DFT results

We ran r2SCAN+rVV10 with HSE06 band edges on MgF₂ (101) with an AlTaO₄ (001) overlayer and found that its VBO (AlTaO₄ − MgF₂) is 2.46 eV and its CBO (AlTaO₄ − MgF₂) is -2.19 eV.

We ran r2SCAN+rVV10 with HSE06 band edges on CaIn₂P₂ (101̄0) with a Ga₂AsP (100) [zincblende (110)] overlayer and found that its VBO (Ga₂AsP − CaIn₂P₂) is -1.10 eV and its CBO (Ga₂AsP − CaIn₂P₂) is -0.486 eV.

We ran r2SCAN+rVV10 with HSE06 band edges on P21/c LaTaO4(100) on I-42d CuGaSe2(110) and found that its VBO (LaTaO₄ − CuGaSe₂) is -3.10 eV and its CBO (LaTaO₄ − CuGaSe₂) is 0.535 eV.

When CuInSe₂ (110) with a XeF₄ (102̄) overlayer is calculated with r2SCAN+rVV10 with HSE06 band edges, the VBO (XeF₄ − CuInSe₂) is -1.26 eV and the CBO (XeF₄ − CuInSe₂) is 2.64 eV.

When CuPN₂ (100) with a SrMg₂As₂ (0001) overlayer is calculated with r2SCAN+rVV10 with HSE06 band edges, the VBO (SrMg₂As₂ − CuPN₂) is 0.376 eV and the CBO (SrMg₂As₂ − CuPN₂) is -1.05 eV.

When InSb (110) with a SnO₂ (100) overlayer is calculated with r2SCAN+rVV10 with HSE06 band edges, the VBO (SnO₂ − InSb) is -3.10 eV and the CBO (SnO₂ − InSb) is -0.335 eV.

When InGaSb₂ (100) [zincblende (110)] with a BaCeO₃ (001) overlayer, lattice match 3 is calculated with r2SCAN+rVV10 with HSE06 band edges, the VBO (BaCeO₃ − InGaSb₂) is -3.14 eV and the CBO (BaCeO₃ − InGaSb₂) is 0.642 eV.

We ran r2SCAN+rVV10 with HSE06 band edges on Mg₂Ge (110) with a cubic CdSe (110) overlayer and found that its VBO (CdSe − Mg₂Ge) is -1.62 eV and its CBO (CdSe − Mg₂Ge) is -0.653 eV.

When BAsO₄ (100) with an Ag₂SiO₃ (001) overlayer is calculated with r2SCAN+rVV10 with HSE06 band edges, the VBO (Ag₂SiO₃ − BAsO₄) is 3.31 eV and the CBO (Ag₂SiO₃ − BAsO₄) is -1.41 eV.

When RbMnF₃ (100) with an InN (112̄0) overlayer is calculated with r2SCAN+rVV10 with HSE06 band edges, the VBO (InN − RbMnF₃) is 1.03 eV and the CBO (InN − RbMnF₃) is -3.77 eV.

We ran r2SCAN+rVV10 with HSE06 band edges on P42/nmc ZrO2(001) on F-43m InP(100), fit 2 and found that its VBO (ZrO₂ − InP) is -3.21 eV and its CBO (ZrO₂ − InP) is 1.10 eV.

When P4/nmm LaOCl(001) on P42/mnm TiO2(100) is calculated with r2SCAN+rVV10 with HSE06 band edges, the VBO (LaOCl − TiO₂) is 0.225 eV and the CBO (LaOCl − TiO₂) is 2.45 eV.

When ferroelectric orthorhombic ZrO₂ (100) with a BaS (100) overlayer is calculated with r2SCAN+rVV10 with HSE06 band edges, the VBO (BaS − ZrO₂) is 1.79 eV and the CBO (BaS − ZrO₂) is -0.645 eV.

When CaWO₄ (101) with a MgSb₂O₆ (001) overlayer is calculated with r2SCAN+rVV10 with HSE06 band edges, the VBO (MgSb₂O₆ − CaWO₄) is 0.257 eV and the CBO (MgSb₂O₆ − CaWO₄) is -2.05 eV.

We ran r2SCAN+rVV10 with HSE06 band edges on BaGeO₃ (001) with a LiI (100) overlayer and found that its VBO (LiI − BaGeO₃) is 1.65 eV and its CBO (LiI − BaGeO₃) is 1.11 eV.

When NbRuSb (110) with a ZnTe (110) overlayer, lattice match 2 is calculated with r2SCAN+rVV10 with HSE06 band edges, the VBO (ZnTe − NbRuSb) is -0.426 eV and the CBO (ZnTe − NbRuSb) is 0.614 eV.

When CsGeI₃ (112̄0) with a NaMgAs (101) overlayer, lattice match 2 is calculated with r2SCAN+rVV10 with HSE06 band edges, the VBO (NaMgAs − CsGeI₃) is 1.02 eV and the CBO (NaMgAs − CsGeI₃) is 1.70 eV.

We ran r2SCAN+rVV10 with HSE06 band edges on CaMg₂As₂ (0001) with a ZrS₂ (0001) overlayer and found that its VBO (ZrS₂ − CaMg₂As₂) is -1.64 eV and its CBO (ZrS₂ − CaMg₂As₂) is -1.81 eV.

When Sr₃V₂O₈ (0001) with a CaPtF₆ (011̄2) overlayer is calculated with r2SCAN+rVV10 with HSE06 band edges, the VBO (CaPtF₆ − Sr₃V₂O₈) is -1.48 eV and the CBO (CaPtF₆ − Sr₃V₂O₈) is -2.07 eV.

When SnO₂ (100) with a NaRhO₂ (101̄4) overlayer is calculated with r2SCAN+rVV10 with HSE06 band edges, the VBO (NaRhO₂ − SnO₂) is 1.99 eV and the CBO (NaRhO₂ − SnO₂) is 2.39 eV.

We ran r2SCAN+rVV10 with HSE06 band edges on YOF (0001) with a Bi₂GeTe₄ (0001) overlayer and found that its VBO (Bi₂GeTe₄ − YOF) is 2.30 eV and its CBO (Bi₂GeTe₄ − YOF) is -4.01 eV.

When P-4m2 HgCdTe2(112) [zincblende (110)] on P63/mmc MoTe2(0001) is calculated with r2SCAN+rVV10 with HSE06 band edges, the VBO (HgCdTe₂ − MoTe₂) is -0.00765 eV and the CBO (HgCdTe₂ − MoTe₂) is -0.784 eV.

When Y₃TaO₇ (010) with a K₂HgO₂ (001) overlayer is calculated with r2SCAN+rVV10 with HSE06 band edges, the VBO (K₂HgO₂ − Y₃TaO₇) is 0.376 eV and the CBO (K₂HgO₂ − Y₃TaO₇) is -1.40 eV.

We ran r2SCAN+rVV10 with HSE06 band edges on trigonal Si₃N₄ (101̄0) with a CaF₂ (110) overlayer and found that its VBO (CaF₂ − Si₃N₄) is -3.47 eV and its CBO (CaF₂ − Si₃N₄) is -0.118 eV.

We ran r2SCAN+rVV10 with HSE06 band edges on P63/mmc InGaO3(0001) on R-3 ZnSnF6(01-12) and found that its VBO (InGaO₃ − ZnSnF₆) is 2.17 eV and its CBO (InGaO₃ − ZnSnF₆) is -0.857 eV.

When CuGaS₂ (101) with a BaMgF₄ (010) overlayer is calculated with r2SCAN+rVV10 with HSE06 band edges, the VBO (BaMgF₄ − CuGaS₂) is -4.78 eV and the CBO (BaMgF₄ − CuGaS₂) is 2.50 eV.

When WSe₂ (0001) with a Cu₃TaSe₄ (110) overlayer is calculated with r2SCAN+rVV10 with HSE06 band edges, the VBO (Cu₃TaSe₄ − WSe₂) is 0.357 eV and the CBO (Cu₃TaSe₄ − WSe₂) is 1.34 eV.

When Ge₂Sb₂Te₅ (0001) with a Li₂CeN₂ (0001) overlayer is calculated with r2SCAN+rVV10 with HSE06 band edges, the VBO (Li₂CeN₂ − Ge₂Sb₂Te₅) is -0.203 eV and the CBO (Li₂CeN₂ − Ge₂Sb₂Te₅) is 2.14 eV.

We ran r2SCAN+rVV10 with HSE06 band edges on Mg₂Sn (111) with a hexagonal MoS₂ (0001) overlayer and found that its VBO (MoS₂ − Mg₂Sn) is -1.37 eV and its CBO (MoS₂ − Mg₂Sn) is 0.0381 eV.

We ran r2SCAN+rVV10 with HSE06 band edges on CuAlS₂ (110) with a MgO (100) overlayer and found that its VBO (MgO − CuAlS₂) is -1.18 eV and its CBO (MgO − CuAlS₂) is 2.38 eV.

We ran r2SCAN+rVV10 with HSE06 band edges on SrBi₂O₄ (100) with a TiPtSn (110) overlayer, lattice match 2 and found that its VBO (TiPtSn − SrBi₂O₄) is 2.61 eV and its CBO (TiPtSn − SrBi₂O₄) is 0.277 eV.

We ran r2SCAN+rVV10 with HSE06 band edges on P63mc MgTe(10-10) on P63mc CdS(11-20) and found that its VBO (MgTe − CdS) is 0.579 eV and its CBO (MgTe − CdS) is 1.50 eV.